formula	symmetry	system	theory	result
Mn3Ni	Pm-3m	-	PET-OMat-S (machine-learned potential)	lowest optical phonon at the zone centre (negative if imaginary) 172.8 cm⁻¹
AcSBr	P4/nmm	+2.4% uniaxial strain along [001]	PBEsol	lowest optical phonon at the zone centre (negative if imaginary) 60.70 cm⁻¹; mean electronic relative permittivity 4.978; long-wavelength refractive index (mean over directions) 2.231; birefringence (extraordinary less ordinary index) -0.088
ZrSiSb2	Amm2	-	PBEsol	lowest optical phonon at the zone centre (negative if imaginary) -98.65 cm⁻¹
Sc2GeSe	R-3m	+2.25% shear strain between [0001] and [1-100]	r2SCAN	lowest optical phonon at the zone centre (negative if imaginary) 139.8 cm⁻¹
Al2RuCu	Fm-3m	on the lattice of Ti2RuCu	LDA	lowest optical phonon at the zone centre (negative if imaginary) 122.5 cm⁻¹
LaHfIr2	P4/mmm	-	vdW-DF-cx	lowest optical phonon at the zone centre (negative if imaginary) 75.65 cm⁻¹
V6Mo3MnCr2	Cmmm	+2.4% uniaxial strain along [010]	PBEsol	lowest optical phonon at the zone centre (negative if imaginary) 148.4 cm⁻¹
Cs2LiIrCl6	Fm-3m	-	r2SCAN	lowest optical phonon at the zone centre (negative if imaginary) 35.99 cm⁻¹; mean electronic relative permittivity 3.275; long-wavelength refractive index (mean over directions) 1.810; birefringence (extraordinary less ordinary index) 0.000
Al6MoWCo4	I4/mmm	-	PBEsol	lowest optical phonon at the zone centre (negative if imaginary) 109.7 cm⁻¹
Sr6CuN	C2/m	-	PET-MAD-S 1.6 (machine-learned potential)	lowest optical phonon at the zone centre (negative if imaginary) 57.38 cm⁻¹
Pd5Sn7	I4mm	-4.5% uniaxial strain along [100]	r2SCAN	lowest optical phonon at the zone centre (negative if imaginary) 53.25 cm⁻¹
BeHgZnTe3	Imm2	-	PET-OMat-S (machine-learned potential)	lowest optical phonon at the zone centre (negative if imaginary) 31.91 cm⁻¹
Mg2GeSe4	Fd-3m	-	PBEsol	lowest optical phonon at the zone centre (negative if imaginary) 51.50 cm⁻¹
InBiSe	P21/m	-	LDA	lowest optical phonon at the zone centre (negative if imaginary) 31.09 cm⁻¹
HfZrTiSe6	P3m1	on the lattice of HfZrTiS6	rVV10	lowest optical phonon at the zone centre (negative if imaginary) 34.15 cm⁻¹
Sb4O2S2TeSe	Cm	+1% uniaxial strain along [010]	rVV10	lowest optical phonon at the zone centre (negative if imaginary) 19.72 cm⁻¹